Calculated properties

Q: What does PBE0-D3(BJ) give for the gas-phase reaction NbF5(thf) → NbF5 + THF (thf: tetrahydrofuran)?
A: The interatomic distance from niobium to the oxygen atom of the leaving ligand in the reactant is 2.213 Å, the sum of Wiberg-Mayer bond orders to the leaving ligand is 0.31, the relaxed stretching force constant of the bond being broken is 113 N/m, the Bader charge of the leaving ligand in the reactant is 0.12 e and the vertical bond dissociation energy, electronic energy only is 152 kJ/mol.

Task: estimate the PBE0-D3(BJ) result for the gas-phase reaction Nb(NtBu)(OH)3 → Nb(NtBu)(OH)2 + OH.
Answer: interatomic distance from niobium to the oxygen atom of the leaving ligand in the reactant 1.913 Å, sum of Wiberg-Mayer bond orders to the leaving ligand 0.90, relaxed stretching force constant of the bond being broken 352 N/m, Bader charge of the leaving ligand in the reactant -0.61 e and vertical bond dissociation energy, electronic energy only 513 kJ/mol

Q: What does PBE0-D3(BJ) give for the gas-phase reaction NbCl5(thf) → NbCl5 + THF (thf: tetrahydrofuran)?
A: The interatomic distance from niobium to the oxygen atom of the leaving ligand in the reactant is 2.244 Å, the sum of Wiberg-Mayer bond orders to the leaving ligand is 0.32, the relaxed stretching force constant of the bond being broken is 90 N/m, the Bader charge of the leaving ligand in the reactant is 0.09 e and the vertical bond dissociation energy, electronic energy only is 140 kJ/mol.

Task: estimate the PBE0-D3(BJ) result for the gas-phase reaction NbO(OMe)3 → NbO(OMe)2 + OMe.
Answer: interatomic distance from niobium to the oxygen atom of the leaving ligand in the reactant 1.890 Å, sum of Wiberg-Mayer bond orders to the leaving ligand 0.91, relaxed stretching force constant of the bond being broken 382 N/m, Bader charge of the leaving ligand in the reactant -0.58 e and vertical bond dissociation energy, electronic energy only 466 kJ/mol

Task: estimate the PBE0-D3(BJ) result for the gas-phase reaction Nb(OMe)5 → Nb(OMe)4 + OMe.
Answer: interatomic distance from niobium to the oxygen atom of the leaving ligand in the reactant 1.914 Å, sum of Wiberg-Mayer bond orders to the leaving ligand 0.88, relaxed stretching force constant of the bond being broken 291 N/m, Bader charge of the leaving ligand in the reactant -0.58 e and vertical bond dissociation energy, electronic energy only 442 kJ/mol

Task: estimate the PBE0-D3(BJ) result for the gas-phase reaction Nb(OEt)5 → Nb(OEt)4 + OEt.
Answer: interatomic distance from niobium to the oxygen atom of the leaving ligand in the reactant 1.913 Å, sum of Wiberg-Mayer bond orders to the leaving ligand 0.89, relaxed stretching force constant of the bond being broken 302 N/m, Bader charge of the leaving ligand in the reactant -0.58 e and vertical bond dissociation energy, electronic energy only 448 kJ/mol

Q: What does PBE0-D3(BJ) give for the gas-phase reaction NbCl5(OMe2) → NbCl5 + Me2O?
A: The interatomic distance from niobium to the oxygen atom of the leaving ligand in the reactant is 2.317 Å, the sum of Wiberg-Mayer bond orders to the leaving ligand is 0.26, the relaxed stretching force constant of the bond being broken is 63 N/m, the Bader charge of the leaving ligand in the reactant is 0.06 e and the vertical bond dissociation energy, electronic energy only is 115 kJ/mol.